First-principles data

With r2SCAN, we obtain for KHgZnF6 (space group F-43m, No. 216) a modulus of rigidity (G) of 24 GPa and a Young's modulus of elasticity of 66 GPa.
Calculations on ZrBr2 (space group R-3m) with r2SCAN+rVV10 yield a modulus of rigidity (G) of 22 GPa and a Young's modulus of elasticity of 55 GPa.
With r2SCAN, we obtain for CsMoBr4 (space group P21/c) a modulus of rigidity (G) of 5 GPa and a Young's modulus of elasticity of 14 GPa.
Calculations on ScZrN2 (space group P-3m1, No. 164) with r2SCAN yield a modulus of rigidity (G) of 166 GPa and a Young's modulus of elasticity of 404 GPa.
With r2SCAN, we obtain for ZnGe8S (space group Imm2) a modulus of rigidity (G) of 49 GPa and a Young's modulus of elasticity of 120 GPa.
With r2SCAN, we obtain for BaInNb2O6 (space group Fm-3m, No. 225) a modulus of rigidity (G) of 101 GPa and a Young's modulus of elasticity of 257 GPa.
With r2SCAN+rVV10, we obtain for CdSn2I6 (space group R-3) a modulus of rigidity (G) of 8 GPa and a Young's modulus of elasticity of 20 GPa.
With r2SCAN, we obtain for ScSiO2N (space group C2/m, No. 12) a modulus of rigidity (G) of 95 GPa and a Young's modulus of elasticity of 243 GPa.
With r2SCAN+rVV10, we obtain for SbSF (space group P21/c) a modulus of rigidity (G) of 17 GPa and a Young's modulus of elasticity of 39 GPa.
Calculations on La4GeI5 (space group C2/m, No. 12) with r2SCAN+rVV10 yield a modulus of rigidity (G) of 14 GPa and a Young's modulus of elasticity of 37 GPa.
With r2SCAN, we obtain for VTc4Si3 (space group I4/mcm) a modulus of rigidity (G) of 120 GPa and a Young's modulus of elasticity of 314 GPa.
Calculations on V2Fe6Co (space group I4/mmm, No. 139) with r2SCAN yield a modulus of rigidity (G) of 101 GPa and a Young's modulus of elasticity of 252 GPa.
With r2SCAN, we obtain for Ni3CoO7 (space group P-1) a modulus of rigidity (G) of 108 GPa and a Young's modulus of elasticity of 277 GPa.
With r2SCAN+rVV10, we obtain for Ba2PN3 (space group Cmce, No. 64) a modulus of rigidity (G) of 42 GPa and a Young's modulus of elasticity of 109 GPa.
Calculations on PbSb (space group P63/mmc, No. 194) with LDA yield a modulus of rigidity (G) of 13 GPa and a Young's modulus of elasticity of 37 GPa.
With r2SCAN+rVV10, we obtain for rubidium germanide (space group P-43n, No. 218) a modulus of rigidity (G) of 8 GPa and a Young's modulus of elasticity of 21 GPa.